DFT results

PBEsol predicts that Br2Sc [Fm-3m] has a density of states within about 0.2 eV of the Fermi level of 1.835 states/eV per atom, a mean Fermi velocity of 1.344 10⁵ m/s, a Drude plasma energy (mean over directions) of 2.480 eV and a resistivity times mean free path, ρλ (mean over directions) of 13.69 10⁻¹⁶ Ω m².
MACE-MPA-0 (machine-learned potential) predicts that BaO6SrZr2 [P4/mmm] has a volume of 15 Å³/atom.